Simulation summary

La2Mg3Sn2 (C2/m, no. 12) was studied in r2SCAN, where its 5d-projected electron count per La site in the occupied bands equals 2.5, its centre of gravity of the occupied La 5d states with respect to the Fermi energy equals -1.58 eV, its 4f-projected electron count per La site in the occupied bands equals 0.1, its centre of gravity of the occupied La 4f states with respect to the Fermi energy equals -1.19 eV, its 5s-projected electron count per Sn site in the occupied bands equals 1.5 and its centre of gravity of the occupied Sn 5s states with respect to the Fermi energy equals -7.51 eV.

Within r2SCAN+rVV10, C10H12ClF6N4OPPtS (P-1, no. 2) is found to have a 3p-projected electron count per S site in the occupied bands of 2.4, a sulfur 3p band centre (filled states only, valence band top at zero) of -5.76 eV, a 3p-projected electron count per Cl site in the occupied bands of 5.5, a chlorine 3p band centre (filled states only, valence band top at zero) of -1.68 eV, a 2p-projected electron count per F site in the occupied bands of 5.6 and a fluorine 2p band centre (filled states only, valence band top at zero) of -4.34 eV.

Within r2SCAN+rVV10, GdPo (P-6m2) is found to have a 5d-projected electron count per Gd site in the occupied bands of 2.2, a centre of gravity of the occupied Gd 5d states with respect to the Fermi energy of -2.72 eV, a 4f-projected electron count per Gd site in the occupied bands of 7.0, a centre of gravity of the occupied Gd 4f states with respect to the Fermi energy of -6.46 eV, a 6p-projected electron count per Po site in the occupied bands of 4.4 and a centre of gravity of the occupied Po 6p states with respect to the Fermi energy of -3.66 eV.

Within r2SCAN, ScTiW2C3 (Cm) is found to have a 3d-projected electron count per Sc site in the occupied bands of 1.9, a centre of gravity of the occupied Sc 3d states with respect to the Fermi energy of -3.22 eV, a 3d-projected electron count per Ti site in the occupied bands of 2.8, a centre of gravity of the occupied Ti 3d states with respect to the Fermi energy of -3.10 eV, a 5d-projected electron count per W site in the occupied bands of 4.8 and a centre of gravity of the occupied W 5d states with respect to the Fermi energy of -3.72 eV.

MnPd2Te6 (C2/m, no. 12) was studied in r2SCAN+rVV10, where its 3d-projected electron count per Mn site in the occupied bands equals 5.5, its centre of gravity of the occupied Mn 3d states with respect to the Fermi energy equals -3.49 eV, its 4d-projected electron count per Pd site in the occupied bands equals 9.1, its centre of gravity of the occupied Pd 4d states with respect to the Fermi energy equals -4.04 eV, its 5s-projected electron count per Te site in the occupied bands equals 1.9 and its centre of gravity of the occupied Te 5s states with respect to the Fermi energy equals -11.53 eV.

Within r2SCAN, GdPdSn (Pnma) is found to have a 5s-projected electron count per Sn site in the occupied bands of 1.3, a centre of gravity of the occupied Sn 5s states with respect to the Fermi energy of -7.70 eV, a 5p-projected electron count per Sn site in the occupied bands of 3.0 and a centre of gravity of the occupied Sn 5p states with respect to the Fermi energy of -2.51 eV.

La5Y3Se8 (R-3m, no. 166) was studied in r2SCAN+rVV10, where its 5d-projected electron count per La site in the occupied bands equals 2.2, its 4f-projected electron count per La site in the occupied bands equals 0.2, its centre of gravity of the occupied La 4f states with respect to the Fermi energy equals -2.25 eV, its 4d-projected electron count per Y site in the occupied bands equals 2.1, its 4p-projected electron count per Se site in the occupied bands equals 4.5 and its centre of gravity of the occupied Se 4p states with respect to the Fermi energy equals -4.75 eV.

Within r2SCAN, Cu2HfSn (P6_3/mmc, no. 194) is found to have a 3d-projected electron count per Cu site in the occupied bands of 9.7, a centre of gravity of the occupied Cu 3d states with respect to the Fermi energy of -4.29 eV, a 5d-projected electron count per Hf site in the occupied bands of 3.2, a centre of gravity of the occupied Hf 5d states with respect to the Fermi energy of -3.12 eV, a 5s-projected electron count per Sn site in the occupied bands of 1.3 and a centre of gravity of the occupied Sn 5s states with respect to the Fermi energy of -8.96 eV.

Within r2SCAN, Li3PaSn2Se6 (C2/m, no. 12) is found to have a 6d-projected electron count per Pa site in the occupied bands of 2.8, a 5f-projected electron count per Pa site in the occupied bands of 1.6, a protactinium 5f band centre (filled states only, valence band top at zero) of -1.70 eV, a 5s-projected electron count per Sn site in the occupied bands of 1.9, a tin 5s band centre (filled states only, valence band top at zero) of -5.41 eV and a 5p-projected electron count per Sn site in the occupied bands of 1.6.

Within r2SCAN, Li4Ti3S8 (R-3m, no. 166) is found to have a 3d-projected electron count per Ti site in the occupied bands of 2.5, a 3p-projected electron count per S site in the occupied bands of 4.8 and a sulfur 3p band centre (filled states only, valence band top at zero) of -2.62 eV.

Within r2SCAN, La3Ga4Si6 (P-3m1) is found to have a 4p-projected electron count per Ga site in the occupied bands of 1.9, a centre of gravity of the occupied Ga 4p states with respect to the Fermi energy of -4.33 eV, a 3p-projected electron count per Si site in the occupied bands of 2.8 and a centre of gravity of the occupied Si 3p states with respect to the Fermi energy of -3.29 eV.

YZn17Al (R3m, no. 160) was studied in r2SCAN, where its 4d-projected electron count per Y site in the occupied bands equals 3.2, its centre of gravity of the occupied Y 4d states with respect to the Fermi energy equals -2.16 eV, its 3d-projected electron count per Zn site in the occupied bands equals 10, its centre of gravity of the occupied Zn 3d states with respect to the Fermi energy equals -7.90 eV, its 3p-projected electron count per Al site in the occupied bands equals 3.2 and its centre of gravity of the occupied Al 3p states with respect to the Fermi energy equals -3.47 eV.